Calculated properties

[r2SCAN-D4//ωB97X-D3(BJ)] reaction HCN(g) + e⁻ → CH⁺(g) + N(g) + 2e⁻, parent molecule: hydrogen cyanide: thermochemical threshold Eth(0 K) = 20.49 eV
[CCSD(T)//ωB97X-D3(BJ)] Cl⁺ fragment ion production via e⁻ + SiHClI → SiHI + Cl⁺ + 2e⁻ in the gas phase (remark: not checked against measurements): thermochemical threshold Eth(0 K) = 16.15 eV
[ωB97M-V//ωB97X-D3(BJ)] reaction CH₂FCHF(g) + e⁻ → C₂H₃F⁺(g) + F(g) + 2e⁻, parent molecule: 1,2-difluoroethyl radical (remark: not checked against measurements): thermochemical threshold Eth(0 K) = 12.06 eV
[r2SCAN-D4//ωB97X-D3(BJ)] Br⁺ fragment ion production via e⁻ + WOBr → WO + Br⁺ + 2e⁻ in the gas phase (remark: not checked against measurements; a ground state's spin is unsure): thermochemical threshold Eth(0 K) = 16.17 eV
[r2SCAN-D4//ωB97X-D3(BJ)] gas-phase electron-impact dissociative ionization e + Sc(NCO)₃ → Sc(NCO)₂⁺ + NCO + 2e (remark: not checked against measurements): thermochemical threshold Eth(0 K) = 11.81 eV
[ωB97M-V//ωB97X-D3(BJ)] F⁻ formation from gaseous RhF(CO)₃ by electron-induced ion-pair dissociation, leaving Rh(CO)₃⁺ (remark: not checked against measurements): thermochemical threshold Eth(0 K) = 8.26 eV
[B2GP-PLYP-D3(BJ)//ωB97X-D3(BJ)] electron-impact fragmentation of RhOI₂ gas into a rearranged RhI₂⁺ cation and the atomic anion O⁻ (remark: not checked against measurements): thermochemical threshold Eth(0 K) = 11.57 eV
[PBE0-D3(BJ)//ωB97X-D3(BJ)] Cl⁺ fragment ion production via e⁻ + GeCl₂(PH₃) → GeCl(PH₃) + Cl⁺ + 2e⁻ in the gas phase (remark: not checked against measurements): thermochemical threshold Eth(0 K) = 16.85 eV
[CCSD(T)//ωB97X-D3(BJ)] gas-phase dissociative ionization e⁻ + SiH3(dmae) → SiH2(dmae) + H⁺ + 2 e⁻, dmae: 2-dimethylaminoethoxo (remark: not checked against measurements): thermochemical threshold Eth(0 K) = 17.46 eV
[ωB97M-V//ωB97X-D3(BJ)] reaction SiF₂Br₂(g) + e⁻ → SiFBr₂⁺(g) + F(g) + 2e⁻ (remark: not checked against measurements): thermochemical threshold Eth(0 K) = 14.47 eV
[r2SCAN-D4//ωB97X-D3(BJ)] dissociative electron attachment to gas-phase CrOCl yielding CrCl⁻ + O (remark: not checked against measurements; a ground state's spin is unsure): thermochemical threshold Eth(0 K) = 4.05 eV
[ωB97M-V//ωB97X-D3(BJ)] gas-phase dissociative electron attachment e⁻ + iPrOH → iPr + OH⁻, parent molecule: isopropanol (remark: not checked against measurements): thermochemical threshold Eth(0 K) = 2.30 eV